Within r²SCAN, tetragonal BaY2PtO5 (space group P4/mbm) is found to have a magnetic moment of 0.00 μB/atom.
HfMoSb4 (space group Cm) was studied in r2SCANh, where its magnetic moment equals 0.00 μB/atom.
Within r2SCANh, triclinic Y24Cu7CrO48 (space group P-1) (remark: the magnetic order is undecided) is found to have a magnetic moment of 0.04 μB/atom.
orthorhombic Ti3GeO8 (space group Immm) was studied in HSE06, where its magnetic moment equals 0.00 μB/atom.
Within r2SCAN+rVV10, B1 strontium oxide is found to have a magnetic moment of 0.00 μB/atom.
BaAu2SiSe4 (space group I222) was studied in r2SCANh, where its magnetic moment equals 0.00 μB/atom.
Within r²SCAN, Co5Pt4 (space group I4/mmm) is found to have a magnetic moment of 1.28 μB/atom.
Within r²SCAN, LaHfPd6 (space group P4/mmm) is found to have a magnetic moment of 0.00 μB/atom.
Within r²SCAN, trigonal MgZn2As2 (space group P-3m1) is found to have a magnetic moment of 0.00 μB/atom.
Sc2Ni3P4 (space group Cmce) was studied in r²SCAN, where its magnetic moment equals 0.00 μB/atom.
Within r²SCAN, trigonal Y6MgSi2S14 (space group P3) is found to have a magnetic moment of 0.00 μB/atom.
orthorhombic barium thiosilicate (Ba2SiS4) (space group Pnma) was studied in r2SCAN+rVV10, where its magnetic moment equals 0.00 μB/atom.
Within r2SCAN+rVV10, Ca4SnS5 (space group I4/mmm) is found to have a magnetic moment of 0.00 μB/atom.
Within r²SCAN, orthorhombic CaU2O6 (space group Immm) is found to have a magnetic moment of 0.00 μB/atom.
Within r²SCAN, tetragonal Sr5SeS4 (space group I4/mmm) is found to have a magnetic moment of 0.00 μB/atom.
TmNbSi (space group P4/nmm) was studied in r²SCAN (remark: 4f moments left out), where its magnetic moment equals 0.21 μB/atom.